Calculated properties

| Formula | Symmetry | Case | Functional | Cell volume per atom [A^3/atom] |
|---|---|---|---|---|
| CdHg2Se2Te | Imm2 | - | r²SCAN | 31.3 |
| VMoSiGe3 | Cm | - | r²SCAN | 14.3 |
| Zn-Sn-Bi compound ZnSnBi2 | I-42d | uniaxially strained by -0.75% along [001] | r2SCAN+SOC | 35.0 |
| In7N3As3Sb | Imm2 | -2.4% uniaxial strain along [001] | HSEsol | 22.0 |